Calculated properties

* NaLiSr2Br6 (R3): r2SCAN+rVV10 Br 4p PDOS per atom integrated over occupied states 5.8, DOS-weighted average of E − E$_{VBM}$ over occupied Br 4p states -0.97 eV
* Cs2AgBaBr5 (Cmc21): r2SCAN+rVV10 Br 4p PDOS per atom integrated over occupied states 5.7, DOS-weighted average of E − E$_{VBM}$ over occupied Br 4p states -1.68 eV
* monoclinic Zr$_{20}$Si$_{13}$ (zirconium silicide) (P2/m): r2SCAN Zr 4d PDOS per atom integrated over occupied states 3.1, normalized first moment of the occupied Zr 4d projected density of states about E$_F$ -1.87 eV, Si 3p PDOS per atom integrated over occupied states 3.0, normalized first moment of the occupied Si 3p projected density of states about E$_F$ -2.65 eV
* tetragonal CmIr$_3$P (I4mm): r2SCAN P 3p PDOS per atom integrated over occupied states 3.3, normalized first moment of the occupied P 3p projected density of states about E$_F$ -5.71 eV
* rhombohedral Ba$_4$ZrRu$_3$O$_{12}$ (barium zirconium ruthenium oxide) (R-3m): r2SCAN O 2p PDOS per atom integrated over occupied states 5.0, DOS-weighted average of E − E$_{VBM}$ over occupied O 2p states -3.83 eV
* tetragonal BaIr$_2$Ge$_2$ (barium iridium germanide) (I4/mmm): r2SCAN Ba 5p PDOS per atom integrated over occupied states 6.0, normalized first moment of the occupied Ba 5p projected density of states about E$_F$ -13.83 eV, Ir 5d PDOS per atom integrated over occupied states 8.1, normalized first moment of the occupied Ir 5d projected density of states about E$_F$ -3.11 eV, Ge 4s PDOS per atom integrated over occupied states 1.6, normalized first moment of the occupied Ge 4s projected density of states about E$_F$ -9.10 eV
* rhombohedral strontium nitride (Sr$_3$N$_2$) (R-3c): r2SCAN N 2p PDOS per atom integrated over occupied states 4.8, DOS-weighted average of E − E$_{VBM}$ over occupied N 2p states -0.69 eV
* tetragonal intermetallic LiIrSn$_4$ (I4/mcm): r2SCAN Ir 5d PDOS per atom integrated over occupied states 8.2, normalized first moment of the occupied Ir 5d projected density of states about E$_F$ -3.37 eV, Sn 5s PDOS per atom integrated over occupied states 1.5, normalized first moment of the occupied Sn 5s projected density of states about E$_F$ -7.54 eV, Sn 5p PDOS per atom integrated over occupied states 2.6, normalized first moment of the occupied Sn 5p projected density of states about E$_F$ -3.77 eV
* BiSbS3 (Pnma): r2SCAN+rVV10 S 3p PDOS per atom integrated over occupied states 4.6, DOS-weighted average of E − E$_{VBM}$ over occupied S 3p states -2.43 eV
* elpasolite K$_2$NaScF$_6$ (Fm-3m): r2SCAN K 3p PDOS per atom integrated over occupied states 6.0, DOS-weighted average of E − E$_{VBM}$ over occupied K 3p states -9.64 eV, Sc 3d PDOS per atom integrated over occupied states 1.1, DOS-weighted average of E − E$_{VBM}$ over occupied Sc 3d states -1.64 eV, F 2p PDOS per atom integrated over occupied states 5.7, DOS-weighted average of E − E$_{VBM}$ over occupied F 2p states -0.94 eV
* monoclinic intermetallic Sr$_3$Ag$_4$Zn$_2$ (C2/m): r2SCAN Ag 4d PDOS per atom integrated over occupied states 9.9, normalized first moment of the occupied Ag 4d projected density of states about E$_F$ -5.04 eV, Zn 3d PDOS per atom integrated over occupied states 10, normalized first moment of the occupied Zn 3d projected density of states about E$_F$ -7.53 eV
* Y4SnTe3 (Cmmm): r2SCAN+rVV10 Te 5s PDOS per atom integrated over occupied states 1.6, normalized first moment of the occupied Te 5s projected density of states about E$_F$ -12.77 eV, Te 5p PDOS per atom integrated over occupied states 4.5, normalized first moment of the occupied Te 5p projected density of states about E$_F$ -4.44 eV